[PBEsol] trigonal SnGe₃ in No. 164, +1.5% biaxial strain in the (0001) plane: lowest Γ-point phonon frequency excluding acoustic modes (imaginary reported as negative) = 36.33 cm^-1